Simulation summary

Calculations on triclinic Er2Cu(SO4)2(TeO3)2 (P-1, No. 2) (calculated at 600 K) with r2SCAN yield a cubic force at classical thermal amplitudes (% of harmonic) of 19, a percent 4-phonon contribution to τ⁻¹ of heat-carrying phonons of 25 and a coherences' conductivity κ_C as a percentage of total lattice thermal conductivity of 34.

With r2SCAN, we obtain for tetragonal Ca2TeF2 (I4/mmm, No. 139) (calculated at 300 K) a cubic force at classical thermal amplitudes (% of harmonic) of 18, a percent 4-phonon contribution to τ⁻¹ of heat-carrying phonons of 12 and a coherences' conductivity κ_C as a percentage of total lattice thermal conductivity of 5.